DFT results

OFR2 gives Al substituting for Ni in HfCoNiSi3 [R3m] (1 in 4) (remark: doubtful: it includes the strain energy of another functional's geometry) an energy of substitution of 1.21 eV.